Computed values

compound, space group, functional, "off-diagonal fraction κOD/κL at 300 K (BTE, r2SCAN) [%]", ratio of largest to smallest principal lattice thermal conductivity at 300 K from the phonon Boltzmann equation at the r²SCAN level, r2SCAN phonon thermal conductivity κph in the direction of poorest heat conduction at 300 K [W m-1 K-1], "mean relative phonon linewidth at 300 K (BTE, r2SCAN) [%]", directionally averaged lattice thermal conductivity κL at 300 K from the r2SCAN phonon BTE [W m-1 K-1]
CuLi2Sb, F-43m, Boltzmann equation in r2SCAN, 5.95, 1.00, 3.88, 3.16, 3.88